DFT results

Within DFT-r2SCAN, Pd<sub>3</sub>Cu<sub>3</sub>B (Fd-3m) is found to have an ε<sub>2</sub>^inter(0.5 eV) of 99, an ε<sub>2</sub>^inter(0.75 eV) of 75, an ε<sub>2</sub>^inter(1 eV) of 47, an ε<sub>2</sub>^inter(1.25 eV) of 28, an ε<sub>2</sub>^inter(1.5 eV) of 20 and an ε<sub>2</sub>^inter(2 eV) of 21. HfPd<sub>9</sub>Bi<sub>2</sub> (P4/mmm) was studied in DFT-r2SCAN, where its ε<sub>2</sub>^inter(3 eV) equals 15 and its ε<sub>2</sub>^inter(5 eV) equals 7.5. Within DFT-r2SCAN, LaAg<sub>2</sub>Al<sub>5</sub> (Immm) is found to have an ε<sub>2</sub>^inter(3 eV) of 19 and an ε<sub>2</sub>^inter(5 eV) of 5.0. YGa4Al (Pmma) was studied in DFT-r2SCAN, where its ε<sub>2</sub>^inter(3 eV) equals 14 and its ε<sub>2</sub>^inter(5 eV) equals 5.2. Hf<sub>2</sub>ZrAg (P4/mmm) was studied in DFT-r2SCAN, where its ε<sub>2</sub>^inter(3 eV) equals 13 and its ε<sub>2</sub>^inter(5 eV) equals 6.2. Sr3Ir2Ga3 (Cmcm) was studied in DFT-r2SCAN, where its ε<sub>2</sub>^inter(3 eV) equals 8.8 and its ε<sub>2</sub>^inter(5 eV) equals 4.2. Within DFT-r2SCAN, MgPd<sub>5</sub>Al<sub>2</sub> (Pbam) is found to have an ε<sub>2</sub>^inter(0.5 eV) of 59, an ε<sub>2</sub>^inter(0.75 eV) of 70, an ε<sub>2</sub>^inter(1 eV) of 57, an ε<sub>2</sub>^inter(1.25 eV) of 43, an ε<sub>2</sub>^inter(1.5 eV) of 34 and an ε<sub>2</sub>^inter(2 eV) of 19. Within DFT-r2SCAN, Ca<sub>8</sub>AsP<sub>5</sub> (I-4) is found to have an ε<sub>2</sub>^inter(3 eV) of 7.8 and an ε<sub>2</sub>^inter(5 eV) of 8.1. Within DFT-r2SCAN, Y<sub>2</sub>Fe<sub>2</sub>RhIr<sub>2</sub>B<sub>4</sub> (Fmmm) is found to have an ε<sub>2</sub>^inter(3 eV) of 13 and an ε<sub>2</sub>^inter(5 eV) of 8.9. Within DFT-r2SCAN, AuZn3 (Pm-3n) is found to have an ε<sub>2</sub>^inter(0.5 eV) of 102, an ε<sub>2</sub>^inter(0.75 eV) of 59, an ε<sub>2</sub>^inter(1 eV) of 30, an ε<sub>2</sub>^inter(1.25 eV) of 26, an ε<sub>2</sub>^inter(1.5 eV) of 31 and an ε<sub>2</sub>^inter(2 eV) of 36. Sc5Si3 (P63/mcm) was studied in DFT-r2SCAN, where its ε<sub>2</sub>^inter(0.5 eV) equals 29, its ε<sub>2</sub>^inter(0.75 eV) equals 21, its ε<sub>2</sub>^inter(1 eV) equals 22, its ε<sub>2</sub>^inter(1.25 eV) equals 20, its ε<sub>2</sub>^inter(1.5 eV) equals 25 and its ε<sub>2</sub>^inter(2 eV) equals 20. Within DFT-r2SCAN, Mg<sub>8</sub>PdAu<sub>2</sub> (Immm) is found to have an ε<sub>2</sub>^inter(3 eV) of 9.6 and an ε<sub>2</sub>^inter(5 eV) of 2.5. Within DFT-r2SCAN, NbZn7 (Fm-3m) is found to have an ε<sub>2</sub>^inter(0.5 eV) of 49, an ε<sub>2</sub>^inter(0.75 eV) of 35, an ε<sub>2</sub>^inter(1 eV) of 28, an ε<sub>2</sub>^inter(1.25 eV) of 23, an ε<sub>2</sub>^inter(1.5 eV) of 19 and an ε<sub>2</sub>^inter(2 eV) of 15. Within DFT-r2SCAN, Mg2Ni3Ir (R-3m) is found to have an ε<sub>2</sub>^inter(3 eV) of 8.6 and an ε<sub>2</sub>^inter(5 eV) of 7.2. SrLa<sub>2</sub>AlN (P4/mmm) was studied in r²SCAN+rVV10, where its ε<sub>2</sub>^inter(3 eV) equals 7.7 and its ε<sub>2</sub>^inter(5 eV) equals 6.2. Within DFT-r2SCAN, ZrNi<sub>5</sub>P<sub>2</sub> (Immm) is found to have an ε<sub>2</sub>^inter(0.5 eV) of 88, an ε<sub>2</sub>^inter(0.75 eV) of 40, an ε<sub>2</sub>^inter(1 eV) of 28, an ε<sub>2</sub>^inter(1.25 eV) of 24, an ε<sub>2</sub>^inter(1.5 eV) of 23 and an ε<sub>2</sub>^inter(2 eV) of 17. SrRh<sub>2</sub>PdGa<sub>4</sub> (R-3m) was studied in DFT-r2SCAN, where its ε<sub>2</sub>^inter(3 eV) equals 7.4 and its ε<sub>2</sub>^inter(5 eV) equals 5.6. Within DFT-r2SCAN, Y<sub>2</sub>AgAu (P4/mmm) is found to have an ε<sub>2</sub>^inter(3 eV) of 5.7 and an ε<sub>2</sub>^inter(5 eV) of 5.4. Within DFT-r2SCAN, Np2AsON (P3m1) is found to have an ε<sub>2</sub>^inter(3 eV) of 9.0 and an ε<sub>2</sub>^inter(5 eV) of 6.3. Ho<sub>6</sub>Zn<sub>23</sub> (Fm-3m) was studied in DFT-r2SCAN, where its ε<sub>2</sub>^inter(0.5 eV) equals 54, its ε<sub>2</sub>^inter(0.75 eV) equals 46, its ε<sub>2</sub>^inter(1 eV) equals 44, its ε<sub>2</sub>^inter(1.25 eV) equals 43, its ε<sub>2</sub>^inter(1.5 eV) equals 40 and its ε<sub>2</sub>^inter(2 eV) equals 24. Within DFT-r2SCAN, Ni3GaB (P63/mmc) is found to have an ε<sub>2</sub>^inter(3 eV) of 9.2 and an ε<sub>2</sub>^inter(5 eV) of 12. Within DFT-r2SCAN, NbRh<sub>5</sub>In<sub>4</sub> (P4/mmm) is found to have an ε<sub>2</sub>^inter(3 eV) of 12 and an ε<sub>2</sub>^inter(5 eV) of 8.6. Rh2Cu5 (C2/c) was studied in DFT-r2SCAN, where its ε<sub>2</sub>^inter(3 eV) equals 13 and its ε<sub>2</sub>^inter(5 eV) equals 5.5. Cu<sub>4</sub>Ge (Imma) was studied in DFT-r2SCAN, where its ε<sub>2</sub>^inter(3 eV) equals 9.9 and its ε<sub>2</sub>^inter(5 eV) equals 7.9.